Relaxed structures from a DFT study of randomly placed Mg atoms on Ta sites in Ta (Im-3m); 3.0 per 100 lattice sites

They can include metastable forms, forms that only their symmetry keeps from distorting, and reference structures, such as a clean host or a free molecule. Many lattices were held, and may come from another functional. Learned potentials proposed many of the starting structures, and made any amorphous part.

A periodic cell (6 Mg and 194 Ta atoms), relaxed in PBEsol with the lattice free:
200
Lattice="-3.2781 -6.5581 -13.104 3.2756 -13.102 6.5455 -14.7436 -1.6376 4.9111" pbc="T T T"
Ta -4.915 -8.195 -11.458
Ta -6.555 -9.839 -9.823
Ta -3.277 -9.837 -9.841
Ta -6.561 -6.559 -9.829
Ta -3.275 -6.562 -9.832
Ta -1.647 -14.748 -8.193
Ta -8.19 -11.483 -8.184
Ta -4.919 -11.473 -8.197
Ta -1.634 -11.465 -8.178
Ta -8.193 -8.194 -8.187
Ta -4.908 -8.188 -8.201
Ta -14.767 -8.147 -8.165
Ta -11.433 -8.129 -8.154
Ta -4.924 -4.916 -8.187
Ta -6.567 -16.393 -6.553
Ta -3.274 -16.391 -6.55
Ta -9.855 -13.162 -6.583
Ta -6.522 -13.153 -6.599
Ta -13.092 -13.109 -6.555
Ta -3.289 -13.109 -6.554
Ta -16.381 -9.825 -6.56
Ta -9.871 -9.796 -6.609
Ta -6.513 -9.793 -6.59
Ta -13.108 -6.554 -6.556
Ta -3.276 -6.552 -6.556
Ta -13.079 -9.828 -6.545
Ta -3.285 -9.832 -6.549
Ta -6.552 -6.565 -6.547
Ta -9.816 -6.549 -6.542
Ta -8.201 -18.033 -4.89
Ta -4.915 -18.023 -4.917
Ta -1.636 -18.028 -4.925
Ta -11.467 -14.751 -4.913
Ta -4.914 -14.758 -4.919
Ta -14.753 -14.744 -4.929
Ta -8.193 -14.74 -4.909
Ta -1.657 -14.739 -4.918
Ta -14.75 -11.463 -4.938
Ta -11.47 -11.467 -4.931
Mg -8.192 -11.469 -4.919
Ta -4.911 -11.474 -4.932
Ta -1.626 -11.468 -4.919
Ta -14.745 -8.186 -4.925
Ta -11.474 -8.191 -4.918
Ta -8.181 -8.194 -4.913
Ta -4.911 -8.189 -4.917
Ta -1.653 -8.203 -4.927
Ta -8.2 -4.915 -4.916
Ta -4.914 -4.913 -4.912
Ta -1.634 -4.913 -4.914
Ta -6.507 -19.635 -3.251
Ta -13.123 -16.382 -3.292
Ta -9.825 -16.376 -3.296
Ta -6.551 -16.382 -3.292
Ta -3.278 -16.381 -3.288
Ta 0 -16.379 -3.286
Ta -13.118 -13.093 -3.293
Ta -3.283 -13.105 -3.273
Ta 0 -13.102 -3.283
Ta -16.377 -9.829 -3.279
Ta -13.099 -9.838 -3.27
Ta -3.284 -9.837 -3.277
Ta -16.394 -6.567 -3.273
Ta -13.103 -6.551 -3.3
Ta -9.812 -6.577 -3.272
Ta -6.557 -6.557 -3.288
Ta -3.274 -6.548 -3.278
Ta -6.552 -3.273 -3.268
Ta -3.272 -3.279 -3.278
Ta -9.866 -19.605 -3.238
Ta -9.871 -13.149 -3.243
Ta -6.501 -13.133 -3.249
Ta -9.875 -9.796 -3.248
Ta -6.509 -9.805 -3.227
Ta -11.519 -18.058 -1.676
Ta -8.151 -18.063 -1.686
Ta -1.636 -14.751 -1.653
Ta -11.518 -14.713 -1.674
Ta -8.164 -14.719 -1.7
Ta -8.202 -8.186 -1.654
Ta -1.631 -8.186 -1.652
Ta -11.481 -4.924 -1.651
Ta -4.921 -4.927 -1.656
Ta -14.744 -18.024 -1.646
Ta -4.906 -18.003 -1.634
Ta -4.909 -14.758 -1.635
Ta -14.741 -14.744 -1.645
Ta -14.746 -11.468 -1.647
Ta -11.468 -11.475 -1.643
Ta -8.196 -11.475 -1.637
Ta -4.909 -11.471 -1.646
Ta -1.639 -11.469 -1.646
Ta -14.734 -8.189 -1.641
Ta -11.479 -8.186 -1.625
Ta -4.908 -8.184 -1.627
Ta -14.743 -4.916 -1.642
Ta -8.185 -4.918 -1.631
Ta -1.643 -4.91 -1.636
Ta -1.655 -1.638 -1.642
Ta -6.604 -13.141 -0.053
Ta -9.85 -3.303 -0.057
Ta -13.119 -19.652 0.001
Ta -13.111 -16.382 -0.014
Mg -9.826 -16.382 -0.003
Ta -6.55 -16.371 0.007
Ta -3.27 -16.374 -0.003
Ta -0.004 -16.381 -0.001
Ta -13.111 -13.101 -0.011
Ta -9.822 -13.095 -0.012
Ta -3.234 -13.137 -0.043
Ta -0.009 -13.105 0
Ta -13.108 -9.831 -0.003
Ta -9.814 -9.83 -0.02
Ta -6.595 -9.794 -0.048
Ta -3.239 -9.797 -0.043
Ta 0.001 -9.824 -0.008
Ta -13.119 -6.568 -0.013
Ta -6.543 -6.564 -0.005
Ta -3.271 -6.56 0.001
Ta -0.036 -6.587 0.031
Ta -9.83 -6.548 -0.007
Ta -6.528 -3.33 -0.023
Ta -3.277 -3.278 0.001
Ta -0.022 -3.235 0.032
Ta -11.462 -4.896 1.535
Ta -4.925 -14.75 1.616
Ta -1.641 -14.742 1.64
Ta 1.624 -14.732 1.623
Ta -14.743 -11.463 1.634
Ta -11.484 -11.465 1.628
Ta -8.195 -11.468 1.641
Mg -4.92 -11.47 1.632
Ta -1.638 -11.47 1.636
Ta -14.791 -8.23 1.601
Ta -11.424 -8.223 1.594
Ta -8.199 -8.187 1.638
Ta -4.916 -8.194 1.631
Ta -1.648 -8.197 1.643
Ta -8.162 -4.967 1.605
Ta -14.777 -4.871 1.594
Ta -4.916 -4.91 1.625
Ta -1.638 -4.91 1.637
Mg -8.187 -1.635 1.646
Ta -4.914 -1.644 1.643
Ta -11.507 -18.058 1.674
Ta -8.151 -18.053 1.675
Ta -11.508 -14.699 1.667
Ta -8.14 -14.699 1.669
Ta -13.11 -16.378 3.27
Ta -9.837 -16.374 3.266
Ta -6.552 -16.374 3.266
Ta -13.118 -13.105 3.28
Ta -9.823 -13.101 3.259
Ta -6.58 -13.131 3.327
Ta -3.254 -13.149 3.33
Ta -0.009 -13.106 3.269
Ta -13.105 -9.833 3.263
Ta -9.823 -9.84 3.27
Ta -6.591 -9.791 3.311
Ta -3.244 -9.793 3.31
Ta -0.011 -9.827 3.273
Ta -6.532 -6.558 3.275
Ta -3.279 -6.559 3.278
Mg -13.099 -6.543 3.26
Ta -9.834 -6.538 3.261
Ta 0.008 -6.544 3.255
Ta -13.094 -3.272 3.266
Mg -9.829 -3.278 3.28
Ta -6.496 -3.323 3.328
Ta -8.21 -14.752 4.913
Ta -4.921 -14.751 4.913
Ta -1.633 -14.758 4.922
Ta -11.469 -14.744 4.886
Ta -11.472 -11.457 4.905
Ta -8.205 -11.452 4.898
Ta -4.923 -11.474 4.92
Ta -1.633 -11.456 4.905
Ta 1.637 -11.47 4.909
Ta -11.426 -8.21 4.933
Ta -8.216 -8.182 4.907
Ta -4.917 -8.202 4.91
Ta -1.617 -8.192 4.911
Ta -8.149 -4.948 4.937
Ta -14.736 -1.648 4.909
Ta -11.467 -4.907 5.004
Ta -9.832 -16.373 6.55
Ta -13.086 -13.108 6.548
Ta -9.841 -13.084 6.534
Ta -6.6 -13.074 6.514
Ta -3.249 -13.062 6.5
Ta -13.103 -9.825 6.539
Ta -6.556 -9.836 6.53
Ta -0.007 -13.106 6.55
Ta -9.825 -9.834 6.562
Ta -13.113 -6.556 6.553
Ta -8.24 -14.713 8.146
Ta -11.467 -14.751 8.187
Ta -11.478 -11.463 8.183
Ta -8.2 -11.466 8.187
Ta -9.843 -13.097 9.809

A periodic cell (6 Mg and 194 Ta atoms), relaxed in PBEsol with the lattice free:
200
Lattice="0.0039 -6.5576 13.1107 -0.0023 -13.0998 -6.5475 16.3767 0.0003 0.005" pbc="T T T"
Ta 9.807 -13.097 -6.541
Ta 1.638 -11.45 -4.905
Ta 8.193 -11.468 -4.906
Ta 11.471 -11.455 -4.919
Ta 14.737 -11.464 -4.896
Ta 4.895 -11.434 -4.922
Ta 0.004 -13.103 -3.273
Ta 13.092 -13.102 -3.268
Ta 6.564 -13.024 -3.289
Ta 9.855 -13.044 -3.315
Ta 0.006 -9.823 -3.276
Ta 3.278 -9.839 -3.275
Ta 6.548 -9.832 -3.27
Ta 9.825 -9.824 -3.271
Ta 13.105 -9.825 -3.267
Mg 3.275 -6.548 -3.27
Ta 13.077 -6.548 -3.268
Ta 16.367 -6.549 -3.268
Ta 3.247 -13.079 -3.236
Ta 6.526 -6.59 -3.22
Ta 9.878 -6.604 -3.229
Ta 1.623 -14.736 -1.636
Ta 4.927 -14.743 -1.648
Mg 8.193 -14.742 -1.636
Ta 11.513 -14.7 -1.59
Ta 14.741 -14.739 -1.629
Ta 4.917 -11.469 -1.644
Ta 8.205 -11.455 -1.625
Ta 11.467 -11.473 -1.633
Ta 14.747 -11.468 -1.639
Ta 1.632 -11.449 -1.625
Ta 1.6 -8.231 -1.597
Ta 4.933 -8.24 -1.582
Ta 8.178 -8.176 -1.629
Ta 11.47 -8.196 -1.618
Ta 14.749 -8.181 -1.635
Ta 8.145 -4.964 -1.588
Ta 1.581 -4.889 -1.607
Ta 4.947 -4.876 -1.6
Ta 11.485 -4.949 -1.578
Ta 14.735 -4.905 -1.63
Ta 0 -16.371 0.005
Ta 0.003 -13.109 0.001
Ta 3.293 -13.119 -0.008
Ta 6.514 -13.074 0.032
Ta 9.877 -13.083 0.045
Ta 13.108 -13.089 0.024
Ta 6.569 -9.855 0.018
Ta 3.283 -9.83 0.001
Ta 9.824 -9.837 0.009
Ta 13.098 -9.819 0.005
Ta 16.369 -9.839 0.022
Ta 6.527 -6.577 0.008
Ta 9.819 -6.554 0.012
Ta 13.123 -6.572 0.015
Ta 3.265 -6.542 0.017
Ta 16.371 -6.548 0.016
Ta 3.228 -3.317 -0.046
Ta 6.582 -3.3 -0.024
Ta 9.801 -3.271 0.01
Ta 13.091 -3.276 0.006
Ta 16.369 -3.26 0.02
Ta 0.011 -0.006 0.001
Ta 8.198 -14.753 1.648
Ta 1.641 -14.74 1.646
Ta 11.47 -14.747 1.641
Ta 1.649 -11.471 1.641
Ta 8.191 -11.478 1.627
Ta 14.749 -11.469 1.646
Ta 1.637 -8.195 1.638
Ta 4.92 -8.21 1.641
Ta 1.636 -4.918 1.637
Ta 4.901 -4.932 1.627
Ta 8.147 -4.936 1.617
Ta 11.495 -4.949 1.597
Ta 1.637 -1.632 1.639
Mg 4.904 -1.639 1.634
Ta 8.149 -1.598 1.578
Ta 11.499 -1.599 1.602
Ta 14.718 -1.643 1.645
Ta 4.925 -14.744 1.654
Ta 14.741 -14.747 1.651
Ta 4.904 -11.46 1.655
Ta 11.472 -11.453 1.664
Ta 8.196 -8.188 1.652
Ta 11.453 -8.181 1.657
Ta 14.734 -8.183 1.651
Ta 14.729 -4.906 1.652
Ta 0.011 -16.382 3.286
Ta 3.277 -16.374 3.279
Ta 6.551 -16.376 3.276
Ta 9.818 -16.361 3.288
Ta 13.11 -16.375 3.288
Ta 0.001 -13.104 3.281
Ta 3.284 -13.107 3.267
Ta 6.566 -13.107 3.282
Ta 9.834 -13.105 3.287
Ta 13.098 -13.105 3.288
Ta 0.01 -9.826 3.282
Ta 3.273 -9.837 3.284
Ta 6.553 -9.83 3.289
Ta 9.821 -9.849 3.286
Ta 13.109 -9.834 3.285
Ta 3.272 -6.552 3.294
Ta 9.822 -6.551 3.282
Ta 16.373 -6.551 3.279
Ta 6.555 -6.54 3.277
Ta 13.091 -6.543 3.291
Ta 6.523 -3.373 3.289
Ta 0.028 -3.277 3.276
Ta 3.236 -3.3 3.313
Mg 9.826 -3.276 3.276
Ta 13.101 -3.268 3.288
Ta 1.635 -18.004 4.91
Ta 4.915 -18.009 4.922
Ta 8.199 -18.007 4.905
Ta 11.449 -18.034 4.92
Ta 14.742 -18.023 4.928
Ta 11.477 -14.759 4.91
Ta 1.647 -14.735 4.935
Ta 4.905 -14.747 4.918
Ta 8.192 -14.733 4.94
Ta 14.75 -14.734 4.929
Ta 1.65 -11.474 4.93
Ta 4.923 -11.466 4.935
Ta 8.199 -11.46 4.92
Ta 11.467 -11.463 4.929
Ta 14.741 -11.468 4.923
Ta 1.641 -8.196 4.918
Ta 4.896 -8.186 4.902
Ta 8.19 -8.19 4.923
Ta 11.475 -8.173 4.914
Ta 14.746 -8.194 4.925
Ta 1.632 -4.921 4.922
Ta 4.919 -4.921 4.916
Ta 14.73 -4.908 4.919
Ta 8.171 -4.97 4.968
Ta 11.491 -4.936 4.964
Ta 3.223 -19.627 6.519
Ta 6.555 -19.592 6.54
Ta 6.523 -13.143 6.53
Ta 9.878 -13.132 6.534
Ta 6.542 -9.776 6.522
Ta 9.868 -9.789 6.511
Ta 3.287 -3.274 6.541
Ta 13.126 -19.638 6.561
Ta 3.283 -16.38 6.572
Ta 6.573 -16.378 6.558
Ta 9.825 -16.366 6.564
Ta 13.099 -16.38 6.57
Ta 16.368 -16.393 6.558
Ta 0.001 -13.099 6.565
Ta 3.294 -13.094 6.566
Ta 13.106 -13.119 6.551
Ta 3.285 -9.833 6.567
Ta 13.1 -9.832 6.564
Ta 16.365 -9.823 6.553
Ta 0.005 -6.556 6.556
Ta 3.275 -6.555 6.556
Ta 6.525 -6.555 6.563
Ta 9.824 -6.555 6.561
Ta 13.127 -6.554 6.561
Ta 6.523 -3.323 6.57
Ta 9.873 -3.315 6.616
Ta 13.102 -3.278 6.561
Ta 1.601 -14.784 8.16
Ta 4.959 -14.754 8.171
Ta 8.188 -14.744 8.213
Ta 11.468 -14.739 8.209
Ta 14.753 -14.742 8.211
Mg 8.19 -11.469 8.208
Ta 11.515 -11.508 8.165
Ta 14.75 -11.469 8.208
Ta 1.586 -11.431 8.164
Ta 4.951 -11.427 8.162
Ta 1.642 -8.204 8.204
Ta 4.923 -8.197 8.187
Ta 11.488 -8.168 8.156
Ta 14.727 -8.193 8.204
Ta 8.153 -8.142 8.171
Ta 1.639 -4.915 8.192
Ta 4.9 -4.925 8.21
Ta 8.19 -4.919 8.195
Ta 11.476 -4.935 8.207
Ta 14.746 -4.915 8.2
Ta 0.014 -9.826 9.834
Ta 3.273 -9.826 9.843
Mg 9.83 -9.831 9.845
Ta 13.098 -9.838 9.835
Ta 6.554 -6.562 9.844
Ta 9.825 -6.562 9.836
Ta 13.09 -6.566 9.832
Ta 16.371 -6.559 9.841
Ta 3.275 -6.545 9.833
Ta 6.498 -9.792 9.885
Ta 1.635 -8.205 11.463
Ta 4.904 -8.191 11.477
Ta 8.146 -8.17 11.514
Ta 11.495 -8.156 11.531
Ta 14.726 -8.205 11.467
